| Compound | Symmetry | Case | Functional | Result |
|---|---|---|---|---|
| Au2Zr | I4/mmm, #139 | - | DFT-LDA | density of states N(E) averaged over approximately E_F ± 0.2 eV 0.528 states/eV per atom; mean Fermi velocity ⟨v_F⟩ 2.505 10⁵ m/s; shear modulus (VRH average) 38.36 GPa; E_Hill 107.5 GPa; elastic modulus C11 193.7 GPa; elastic modulus C12 190.1 GPa |
| Cr2V4N3 | C2, #5 | - | PET-OMat-S (machine-learned potential) | lowest zone-center optical phonon frequency (negative if imaginary) 186.0 cm^-1 |
| Zn3CdS2Te2 | R3m, #160 | - | PET-OMat-S (machine-learned potential) | elastic modulus C44 15.99 GPa; Hill-averaged Poisson ratio 0.316; longitudinal acoustic velocity (polycrystalline average) 3.824 km/s; transverse elastic wave velocity in the polycrystal 1.985 km/s; elastic-constant Debye temperature T_D 222.8 K |
| Pd2InGa | Fm-3m | on the lattice of Pd2InAl | rev-vdW-DF2 | calculated electronic band gap 0.00 eV |
| CuNi4La | F-43m, #216 | - | HSE06 hybrid DFT | density of states N(E) averaged over approximately E_F ± 0.2 eV 0.513 states/eV per atom |
| Cu2LuYTe4 | P2/m, #10 | - | r2SCAN meta-GGA | hole effective mass (harmonic mean over directions) 0.336 m_e |
| GaAlLa2 | Amm2, #38 | - | HSE06 hybrid DFT | mean atomic volume 29.1 Å³/atom |
| Al3GaAsSb3 | Amm2, #38 | external pressure of 1 GPa | DFT (PBEsol) | mean atomic volume 27.0 Å³/atom |